Calculated properties

formula & space group & system & theory & remark & result \\
\hline
B-substituted AlN in the layered hexagonal phase, kept flat, with B at 4.17% cation-site occupancy & - & pinned to the wurtzite polymorph's (0001) surface mesh, biaxial in-plane strain of -2%, cation disorder from a single Al46B2N48 SQS & r2SCAN+rVV10 & - & mean Bader charge of Al 2.52 e; mean Bader charge of B 2.32 e; mean Bader charge of N -2.52 e \\
AlN(0001), with NH2 on three in four of the top Al atoms and NH3 on the rest & - & (cyclopentadienyl)tris(dimethylamido)hafnium adsorbed, 1.00 nm² cell & optB88-vdW//r2SCAN+rVV10 & not checked against measurements; the polar slab has an unscreened field & molecular adsorption energy (negative if bound) -1.00 eV \\
the reaction Ti(NH2)CpCl3* → TiCp(NH)Cl3* + H* on N/Ti-terminated TiN(100) & - & - & optB88-vdW//rev-vdW-DF2 & the same calculation in rev-vdW-DF2 missed its lab check & activation barrier from the adsorbed reactant 1.38 eV \\
pseudomorphic Ir film on Au(110) & - & 1-ML overlayer & r2SCAN+rVV10 & includes a change of the substrate itself; a form with a torn or sheared substrate is lower & work function 5.15 eV; shortest distance from the first layer to substrate Au 2.60 Å; Bader charge per atom of the first layer 0.02 e; magnitude of the top layer's Hirshfeld spin moment per atom 0.00 μB; top layer's d-band centre relative to the Fermi level -1.61 eV \\
HfO2/SiO2 bilayer on (001)-oriented Si0.5Ge0.5 epitaxially strained to the Si lattice & - & Si atom (bonded to 1 O at 1.64 Å and 3 Si at 2.32 to 2.43 Å; 0.6 Å into the Si0.5Ge0.5 from the Si0.5Ge0.5/SiO2 interface at the channel's lower face) in a stack & PBEsol ΔSCF on HSE06 geometries & atoms' shifts narrowly missed their lab check; one small model of the interface; the alloy is an ordered stand-in; the frozen core made Si's shifts 12% too large in test molecules & core-level Si 2p binding-energy shift (relative to the mean line inside the Si0.5Ge0.5) 0.77 eV; initial-state part of the Si 2p shift (relative to the mean line inside the Si0.5Ge0.5) 0.35 eV; final-state (screening) part of the Si 2p shift (relative to the mean line inside the Si0.5Ge0.5) 0.42 eV \\
isolated system of one neutral rubidium atom and one neutral osmium atom & - & lowest-lying state found, central collision (b = 0), energy in the centre-of-mass frame & scalar-relativistic PBE0 & not checked against measurements & distance of closest approach (at 300 eV) 0.942 Å; distance of closest approach (at 1000 eV) 0.698 Å; distance of closest approach (at 3000 eV) 0.513 Å \\
CsCl-type NiAl Σ3 (552)/(112)[1-10] asymmetric tilt grain boundary & - & - & r2SCAN & a lower structure may exist & radius of the largest interstitial hole, to the nearest nucleus 2.00 Å \\
α-quartz silicon(IV) oxide & - & complex of a vacancy on the silicon sublattice and fluorine on the oxygen site, charge +1, atom: Si with 1 F at 1.58 Å and 3 O at 1.61 to 1.62 Å, 1.6 Å from the defect & PBEsol ΔSCF on r2SCAN geometries & such values missed their lab check; an unsure alignment; the frozen core may make Si's shifts 10 to 20% too large & core-level Si 2p binding-energy shift (relative to the perfect crystal) 0.72 eV \\
the gas-phase dissociative ionization e⁻ + IrCl3(NH2) → IrCl2(NH2)⁺ + Cl + 2 e⁻ & - & - & ωB97M-V//ωB97X-D3(BJ) & not checked against measurements & thermochemical threshold energy at 0 K 11.01 eV \\
Si dangling bond backed by two Si and one O near the SiO2/Si0.75Ge0.25(001) interface, with the Si0.75Ge0.25 strained to Si & - & 0.7 Å into the Si0.75Ge0.25 from interface 2, total charge 0, reaction: Si-H + H′2 → Si-H′ + HH′ & r2SCAN + transition-state theory with a kT/h prefactor & one path at one site in one model; the same calculation in HSE06 missed its lab check & log10 of the zero-point-corrected forward rate per second (at 125 °C) -4.9; log10 of the zero-point-corrected forward rate per second (at 400 °C) 2.6 \\
splitting of Si(CH3)2(OH)–OSiH3 (a cluster mimicking low-k organosilica) at the Si–O bond by HF under aqueous conditions & - & 3 additional explicit water molecules, 1 M etchant, associative mechanism & DLPNO-CCSD(T)/CBS//B3LYP-D4 plus ωB97M-V/SMD solvation & this method missed its lab check & Gibbs energy of the reactant complex relative to the separated reactants (25 °C) 27.7 kJ/mol; Gibbs energy of the first transition state relative to the separated reactants (Si-F forms and 3 H transfers, 25 °C) 93.3 kJ/mol; Gibbs energy of the first intermediate relative to the separated reactants (adduct, 25 °C) 79.3 kJ/mol; Gibbs energy of the second intermediate relative to the separated reactants (adduct, 25 °C) 83.8 kJ/mol; Gibbs energy of the product complex relative to the separated reactants (25 °C) 12.3 kJ/mol \\
CuAu-I ordered InGaAs2 & P-4m2 & Y on Ga's site, In and Ga in alternate (001) planes (the real alloy is mostly random), charge 0 & r2SCAN & such values missed their lab check; one k-point can split like atoms by about 0.3 eV & initial-state As 3d binding-energy shift from the perfect crystal (mean over 4 atoms 2.7 Å from the defect's centre) -0.45 eV \\